First-principles data

According to DFT (LDA), P42/nmc tetragonal HfO2, Be on 3.12% of cation sites, compensating O vacancies on 1.56% of O sites (zero stress, one Hf31BeO63 special quasirandom structure (SQS)) (remark: not checked against measurements; the tetragonal cell is distorted, and is tetragonal only on average; the cell is held, and may deform if free) has a mean optical permittivity of 5.09.